[HSE06-D3(BJ)//r2SCAN+rVV10] β-Si3N4(0001) with 6.0 NH2 and 6.0 NH per nm², etch step (*N)SiF3 + COF2(g) → *N(COF) + SiF4(g) (COF2 breaking the last Si-N back bond; once the site has reacted with 2 HF; the site also has a dative bond), 1.50 nm² cell (remark: not checked against measurements; other bonds change too; the by-product is still bonded; the reference surface relaxed to a lower form): reaction energy from separated reactants to adsorbed products = -0.95 eV, desorption energy of the gas-phase product = 0.06 eV
[rev-vdW-DF2] the reaction H2O* → OH* + H* on Ir(111) precovered with 2.5 Me-amd per nm², 1.61 nm² cell, Me-amd: N,N'-dimethylacetamidinate (remark: this method missed its lab check on clean surfaces' barriers): transition-state energy relative to the adsorbed reactant = 0.80 eV, reverse reaction barrier with respect to separately adsorbed products = 0.55 eV, Ea,app (from the gas-phase reactant) = 0.24 eV
[RPBE on rescaled r2SCAN geometries] nickel monosilicide (#62), C-H complex (off-center substitutional C at the Ni site, interstitial H), MnP type structure, 96-site supercell, 2.28 Å apart, sharing no host neighbours, C beside 4 Si and 1 Ni, H beside 2 Ni and 1 Si (remark: not checked against measurements; may include binding to the vacancy beside C; the interaction reaches far, so further shells and periodic images may matter): binding energy (positive for attraction) = 0.274 eV
[HSE] O vacancy near the polar 4H-SiC/SiO2 interfaces (model 3), 3.2 Å into the amorphous SiO2 from interface 1, the Si face, (0001), of 4H-SiC against SiO2, at a site bonded to 2 Si (remark: one site in one model): spin-only total magnetic moment of the supercell, charge state +1 = 1 μ_B, shortest Si-Si distance across the vacancy in charge state +1 = 3.58 Å, Hirshfeld spin moment of the Si atom carrying the most spin, charge state +1 = 0.60 μ_B
[binary-encounter-Bethe (BEB) theory on Hartree-Fock orbitals with an ωB97M-V threshold] gaseous Sb(SiMe3)Cl2, name: dichloro(trimethylsilyl)antimony (remark: this method missed its lab check): total electron-impact ionization cross section at the peak = 22.2 Å²
[r2SCAN with semicore states] amorphous In-Ga mixed oxide with a molar In-to-Ga ratio of 2:1, In atom (bonded to 6 O at 2.12 to 2.32 Å), defect-free, quenched sample 7 (remark: such values missed their lab check, which had only other elements; a learned potential made the glass; the sign means little, as η is near 1): C_Q(¹¹⁵In) = -216 MHz
[DD-r2SCAN] rutile TiO2 (P42/mnm), Tc on Ti's site, net spin 2 μB at charge +1 and 3 μB at charge 0 (remark: depends on the cell's size; such values missed their lab check): FWHM at 0 K of the luminescence from electron capture by a centre of charge +1 = 0.47 eV
[HSE] Si(001)/SiO2 interface, model 2, Si dangling bond (backed by three Si, a centre of the Pb family) near the interface, 1.2 Å into the Si from interface 2, total charge 0, reaction: Si• + H2 → Si-H + H (remark: one path at one site in one model; this method missed its lab check): ΔE(∞), reactants and products each at infinite separation = 1.13 eV
[HSE06+D3(BJ)] S vacancy near the interface of an amorphous SiO2 layer on a MoS2 monolayer, 1.5 Å into the monolayer MoS2 from interface 1, at a site bonded to 3 Mo (remark: one site in one model; a broken-symmetry spin state; this method missed its lab check): energy separation from the monolayer MoS2 VBM up to the (0/-1) transition level = 1.45 eV, ε(0/-1) below the CBM of monolayer MoS2 = 0.67 eV, thermodynamic charge-state transition energy (0/-1) measured from the valence band top of amorphous SiO2 = 4.15 eV, (0/-1) charge transition level below the CBM of amorphous SiO2 = 3.33 eV
[HSE06 on r2SCAN geometries] aluminum arsenide (#216), Cu_i at the Al core of the full 60° dislocation, Burgers vector 1/2⟨110⟩, line along ⟨110⟩, glide plane (111), core structure: glide set, with a 5/7 ring and a single period, one defect per 16.1 Å of line (remark: the same calculation in r2SCAN missed its lab check in Si; includes the potential of a charged line, which depends on the cell): Eb to the dislocation (Eb > 0 attractive), EF at midgap, q_core = -1, q_bulk = +1 = 0.37 eV, binding energy to the dislocation in charge state +1 (positive = attractive) = 0.17 eV, binding energy to the dislocation in charge state -1 (positive = attractive) = 2.57 eV
[HSE06-D3(BJ)//r2SCAN+rVV10] m-HfO2(-111) surface with mixed hydroxylation, 2.3 bridging and 2.3 terminal OH per nm², reaction O-Hf(NEtMe)3* + O → O-HfO(NEtMe)2* + NEtMe (ligand's substitution by a radical; following O-H* + Hf(NEtMe)4 → O-Hf(NEtMe)3* + HNEtMe; the grafted Hf is bonded to two O of the surface), 1.31 nm² cell (remark: not checked against measurements): reaction energy from separated reactants to separated products = -2.26 eV, reaction energy for the lowest-energy site found, between separated reactants and separated products = -2.34 eV
[r²SCAN] hafnon (hafnium silicate), O monovacancy paired with Ti on the Hf site, in its lowest form at each charge (remark: not checked against measurements): relaxation volume in charge state +1 with the Fermi level at the valence band maximum = -0.6 Å³, Ω_rel for q = +1 with EF at the conduction-band minimum = 3.4 Å³